First-principles data

| Compound | Space group | Method | Compression modulus [GPa] |
|---|---|---|---|
| orthorhombic NaSe3 | Imm2 | GGA-PBEsol | 20 |